First-principles data

GaAl₂As₃ (Immm)
functional: PET-OMAD-S (machine-learned potential)
cell volume per atom: 18.3 Å^3/atom